DFT results

Crystal & Space group & System & experimental value & Method & Remark & Result \\
\hline
CsCl-type CoSi & Pm-3m & - & - & WC & - & electronic density of states near the Fermi level (within about 0.2 eV) 0.902 states/eV per atom; near-E$_F$ spin polarization -51.97 %; maximum site-projected spin moment 0.466 μB; ΔE relative to P213 211.5 meV/atom \\
hexagonal WO3 & P6/mmm & at 20 GPa & WO3 (P21/c) at ambient pressure: smallest direct gap = 3.5 eV (direct optical gap, photoelectrochemical) & PBE & - & calculated minimum direct band gap 1.514 eV \\
Cd$_6$PAs$_3$ & No. 166 & - & - & LDA & - & volume per atom 24 Å³/atom \\
Ni$_8$In$_3$Bi & No. 187 & pressurized to 6 GPa & - & PBE & - & lattice parameter a 4.293 Å; lattice constant c 10.46 Å; ρ 10.17 g/cc; average distance from each atom to its closest neighbor 2.510 Å; shortest In–neighbor distance in the first coordination shell 2.479 Å; maximum first-shell bond length around indium 2.796 Å \\
InVP2Cl2 & Pm & biaxial ε∥ = -0.5%, (100) plane & - & rev-vdW-DF2 & - & lattice parameter a 4.530 Å; unit-cell edge length b 3.389 Å; lattice constant c 8.176 Å; ρ 3.954 g/cc; average distance from each atom to its closest neighbor 2.434 Å; shortest Cl–neighbor distance in the first coordination shell 2.342 Å \\
Ge2Ga2Se5 & P-3m1 & - & - & rev-vdW-DF2 & - & ρ 5.675 g/cc; average distance from each atom to its closest neighbor 2.641 Å; lattice parameter a 3.824 Å; lattice constant c 15.70 Å; avg. 1NN shell distance (Se site) 2.720 Å \\
SrSn3O4 & - & sheet & - & SevenNet-0 (machine-learned potential) & - & formation energy -1.6 eV atom⁻¹ \\
KPrH$_2$ & No. 164 & pressurized to 1.5 GPa & - & r²SCAN & - & total magnetic moment per atom 0.8 Bohr magnetons per atom \\
NbReS$_2$Se$_2$ & No. 187 & - & - & rev-vdW-DF2 & - & electronic density of states near the Fermi level (within about 0.2 eV) 0.740 states/eV per atom; near-E$_F$ spin polarization 11.90 %; maximum site-projected spin moment 0.278 μB \\
Hg$_4$S$_3$Se & No. 12 & - & - & SevenNet-l3i5 (machine-learned potential) & - & bulk elastic modulus 65 GPa \\
CuPt-ordered Ga$_2$PAs & No. 160 & +2% biaxial strain parallel to (0001) & - & PBEsol & - & volume per atom 22 Å³/atom \\
GaAlBAs$_3$ & No. 186 & - & - & PBE+D3(BJ) & - & formation energy 0.2 eV atom⁻¹ \\
Ti2N2O & Cmc21 & -2% uniaxial strain along [001] & - & PBE & - & strain energy 1.924 meV/atom; uniaxial stress (+ tensile, − compressive) -1.703 GPa \\
Ag5CuSn2 & Pmm2 & -0.75% uniaxial strain along [100] & - & PBEsol & - & calculated energy band gap 0.0 eV \\
LiBaLaTeO$_6$ & No. 216 & pressurized to 16 GPa & - & PBEsol & doubtful & directional harmonic mean hole mass ⟨1/m$_h$*⟩⁻¹ 1.180 mₑ \\
Sr$_2$ZrPbO$_6$ & No. 123 & - & - & r²SCAN & doubtful & directional harmonic mean hole mass ⟨1/m$_h$*⟩⁻¹ 0.673 mₑ \\
BaHg$_2$Si$_2$Se$_7$ & No. 7 & - & - & PET-MAD-S 1.6 (machine-learned potential) & - & VRH shear modulus G 4.06 GPa; VRH Young's modulus 10.94 GPa \\
TiOCl & No. 59 & +3% biaxial strain parallel to (001) & - & r2SCAN+D3(BJ) & - & ε$_{zz}$ (z normal to the (001) plane) -2.743 % \\
Pb$_2$FeNbO$_6$ & No. 123 & - & - & SCAN & - & total magnetic moment per atom 0.5 Bohr magnetons per atom \\
SnMgO$_2$ & No. 99 & - & - & LDA & - & volume per atom 17 Å³/atom \\
In$_2$AlN$_3$ & No. 156 & +2% biaxial strain parallel to (0001) & - & PBE & - & volume per atom 15 Å³/atom \\
HfTiS$_2$Se$_2$ & - & atomically thin sheet, +2.4% uniaxial strain along the shortest lattice vector, other dimensions fixed & - & PBE & - & CBM depth below vacuum 5.4 eV \\
tetragonal γ-LiAlO$_2$ & - & +1% (001) biaxial strain, out-of-plane dimension fixed & - & r²SCAN & - & calculated minimum direct band gap 5.316 eV \\
AlSb & Pmmn & -1.6% biaxial strain in the (100) plane & - & WC & - & electronic density of states near the Fermi level (within about 0.2 eV) 0.484 states/eV per atom; average band velocity magnitude at E$_F$ 7.074 10⁵ m/s \\